| Formula | Space group | Case | Functional | Remark | Result |
|---|---|---|---|---|---|
| amorphous InGaZnO4 (cooled at 3 K/ps) | - | Zn atom (bonded to 4 O; 3.45 Å from the defect) at an O vacancy holding one H (charge -1; as H on metal; the missing O was bonded to 2 In, 1 Ga and 1 Zn; nearest metals In at 1.3 Å, In at 2.1 Å, Ga at 2.3 Å, Zn at 2.7 Å and Ga at 3.4 Å) | LAK on r2SCAN geometries | such values missed their lab check; a learned potential made the glass; metals trap two of the electrons, and in HSE06 such forms are almost never as stable as charge +1 | QCC C_Q for Zn-67 26.4 MHz |
| SiClI<sub>3</sub>* dissociation to SiI<sub>3</sub>* + Cl* on the CoSi(100) surface exposing both Co and Si | - | - | optB88-vdW//rev-vdW-DF2 | the same calculation in rev-vdW-DF2 missed its lab check; an adsorbate has partly split | activation barrier relative to the adsorbed reactant 1.07 eV |
| gas-phase ligand-exchange reaction InF<sub>3</sub> + Zn(C<sub>2</sub>H<sub>5</sub>)<sub>2</sub> → In(C<sub>2</sub>H<sub>5</sub>)F<sub>2</sub> + Zn(C<sub>2</sub>H<sub>5</sub>)F | - | - | PBE0-D3(BJ)//ωB97X-D3(BJ) | not checked against measurements | Δ<sub>r</sub>H(298 K) -86.9 kJ/mol |
| splitting of Mo(CO)₄* into Mo(CO)₃* and CO* on the Mo₅Si₃(110) surface with silicon as the outermost layer | - | - | harmonic transition-state theory on r2SCAN+rVV10//rev-vdW-DF2 | the same calculation in rev-vdW-DF2 missed its lab check on barriers | log10 of the rate constant of the forward reaction in s⁻¹ at 200 °C 11.7; log10 of the rate constant of the forward reaction in s⁻¹ at 300 °C 11.9; log10 of the rate constant of the forward reaction in s⁻¹ at 400 °C 12.0; base-10 logarithm of the per-site reverse rate constant in s⁻¹ at 300 °C and unit coverages 7.9 |
| surface decomposition of SiI<sub>2</sub>OH* to SiIOH* + I* on the Si termination of tetragonal-phase WSi<sub>2</sub>(112) | - | - | r2SCAN+rVV10//rev-vdW-DF2 | the same calculation in rev-vdW-DF2 missed its lab check; the saddle has no imaginary mode on a rigid slab | activation barrier relative to the adsorbed reactant 0.03 eV |
| β-silicon nitride | - | Sb<sub>N</sub>, N sublattice position coordinated by 3 Si atoms, mean separation 1.74 Å, total spin magnetization 1 μB (charge state -1), 0 μB (charge state -2), metastable state of the -2 defect | DD-r2SCAN | it has rearranged away from the named sites; one charge is never the lowest (negative U); such barriers missed their lab check, and real ones can be far lower | height of the crossing point above the initial-state minimum in the configuration coordinate diagram, electron capture at q = -1 0.01 eV; activation barrier for capture of an electron at charge -1, Marcus model 0.00 eV; Marcus activation energy for hole capture by the defect in charge state -2 2.12 eV |
| free-standing pristine h-BN monolayer with one W adatom | - | - | rev-vdW-DF2 on r2SCAN+rVV10 geometries | not checked against measurements; assumes that the spin changes freely | through-plane migration barrier across the sheet from the landing site 3.53 eV |
| Cu/Cu(111), single adatom at an A-type step with alternating Cu and In edge atoms | - | - | DFT (PBEsol) | the same calculation in r2SCAN+rVV10 missed its lab check on barriers; the adatom is metastable, as it's lower once it enters or rearranges the surface; the added element's arrangement is assumed | terrace hopping barrier, upper terrace 0.058 eV; step-edge diffusion barrier (hopping along the step's foot) 0.324 eV; step-descent barrier by hopping, from the upper step edge 0.617 eV; ΔE<sub>ES</sub> for the hopping mechanism, E<sub>TS</sub>(descent) − E<sub>TS</sub>(terrace) 0.466 eV; step-down diffusion barrier via atomic exchange, relative to the upper-edge site 0.185 eV; excess energy of the exchange-descent transition state over the terrace-diffusion transition state 0.035 eV |
| amorphous-phase Ga<sub>2</sub>O<sub>3</sub> | - | Ga atom (bonded to 4 O; 3.40 Å from the defect) at an O vacancy (charge +2; the missing O was bonded to 3 Ga; nearest metals Ga at 2.1 Å, Ga at 2.1 Å, Ga at 2.3 Å, Ga at 2.7 Å and Ga at 3.1 Å) | HSE06 on r2SCAN geometries | such values missed their lab check; a learned potential made the glass | ⁷¹Ga C_Q -25.3 MHz |
| the reaction Al(EtCp)(CH3)2* → Al(EtCp)(CH3)* + CH3* on Al/Ni-terminated NiAl(110) | - | - | optB88-vdW//rev-vdW-DF2 | the same calculation in rev-vdW-DF2 missed its lab check; the top lies below the separated reactants or products | activation barrier relative to the adsorbed reactant -0.04 eV; E<sub>a</sub>,app (from the gas-phase reactant) -1.15 eV |
| PF<sub>3</sub> adsorbate on Ni-terminated δ-Ni<sub>2</sub>Si(100) (lattice axes b < a < c) | - | - | detailed balance with unit sticking on RPBE//rev-vdW-DF2 | the same calculation in rev-vdW-DF2 missed its lab check on binding energies | log10 of the thermal desorption rate constant k<sub>des</sub> in s⁻¹ at 200 °C 5.0; log10 of the thermal desorption rate constant k<sub>des</sub> in s⁻¹ at 300 °C 7.0; log10 of the thermal desorption rate constant k<sub>des</sub> in s⁻¹ at 400 °C 8.3 |
| [Fe(H<sub>2</sub>O)<sub>6</sub>]^3+ + H<sub>3</sub>SiO<sub>4</sub>^- <=> [Fe(H<sub>3</sub>SiO<sub>4</sub>)(H<sub>2</sub>O)<sub>5</sub>]^2+ + H<sub>2</sub>O (aqueous) | - | ligand, in any protonation state: silicate | PBE0-D3(BJ)/SMD//B3LYP-D4 with 12 explicit outer waters | the same calculation in ωB97M-V/SMD missed its lab check; the method's mean absolute error on like measurements is 2.2 log units | log₁₀ K<sub>bind</sub> (25 °C) 8.4 |
| Si<sub>2</sub>H<sub>6</sub> on Ni/Si-terminated NiSi(111) with 2.6 preadsorbed Si atoms per nm² | - | 1.16 nm² surface supercell | r2SCAN+rVV10//rev-vdW-DF2 | the same calculation in rev-vdW-DF2 missed its lab check on clean surfaces | adsorption energy E<sub>ads</sub> (negative = bound) -0.37 eV |
| ZnMe2 adsorbed on amorphous SiO2 with 4.1 OH per nm² | - | molecular adsorption, coverage 0.69 nm⁻² | r2SCAN+rVV10 | one small patch, and a learned potential made the glass; the surface is metastable, as it has a lower form | distortion energy of the surface on adsorption 0.13 eV; E(adsorbate in adsorbed geometry) − E(relaxed free adsorbate) 0.02 eV; interaction energy (E<sub>int</sub>) of the distorted fragments, adsorbate and surface -0.80 eV; change in nonlocal dispersion energy on adsorption -0.35 eV |
| monoclinic HfO2 | P21/c | Zr on Hf's site next to interstitial O, charge +2 | DFT (r2SCAN) | - | Bader charge of one O atom 2.9 Å from the defect center (lower value of the 2 types at that distance) -1.35 e; Bader charge on a single O atom at 2.9 Å from the defect centre, the higher of 2 distinct values there -0.71 e; QTAIM charge of a single O atom 3.0 Å away from the defect centre -1.34 e; QTAIM charge of a single Hf atom 3.0 Å away from the defect centre 2.67 e; QTAIM charge of a single O atom 3.1 Å away from the defect centre -1.35 e; QTAIM charge of a single O atom 3.2 Å away from the defect centre -1.34 e |
| isolated La⁰–Bi⁰ atom pair | - | zero of energy at infinitely separated atoms, lowest electronic state obtained | scalar-relativistic r2SCAN | not checked against measurements | pair potential V(r) at r = 0.4 Å 9725.1 eV; pair potential V(r) at r = 0.45 Å 6858.4 eV; pair potential V(r) at r = 0.5 Å 4984.7 eV; pair potential V(r) at r = 0.6 Å 2739.4 eV; pair potential V(r) at r = 0.7 Å 1590.4 eV; pair potential V(r) at r = 0.8 Å 976.9 eV |